Sn2Ge2SeSTe2 in P4mm, 1 + 1 superlattice / DFT (PBEsol) / formation energy per atom -0.24 eV per atom
CdMgO2 in P-4m2, No. 115 / DFT (PBE) (remark: doubtful: it includes the strain energy of another functional's geometry) / formation energy per atom -1.78 eV per atom
AlGa3P2Sb2 in Cm, No. 8 / r2SCAN meta-GGA / formation energy per atom -0.32 eV per atom
Ni2Y in Fd-3m, No. 227 / DFT (PBEsol) / formation energy per atom -0.44 eV per atom
Al2AsIn2P2Sb in Pm, No. 6 / PBE+D3(BJ) (remark: doubtful: it includes the strain energy of another functional's geometry) / formation energy per atom -0.23 eV per atom
caesium peroxide in Immm, No. 71 / DFT (PBEsol) / formation energy per atom -1.13 eV per atom [experimental value: formation enthalpy = -497.87 kJ/mol for Cs2O2 (298.15 K)]
AlAsScV in Pmn21, No. 31 / r2SCAN meta-GGA (remark: doubtful: it includes the strain energy of another functional's geometry) / formation energy per atom -0.53 eV per atom
lithium bismuthate in R-3c, No. 167 / DFT (PBE) / formation energy per atom -1.18 eV per atom